Calculated properties

We ran hybrid DFT (HSE06) on the N-H pair (N_B–Hᵢ) in h-boron nitride (P6₃/mmc) (at the measured lattice, charge -2, spin 1/2, about C1 symmetry) and found that its total net spin on boron atoms is 0.05 electrons, its total net spin on hydrogen atoms is 0.02 electrons and its total net spin on nitrogen atoms is 0.94 electrons.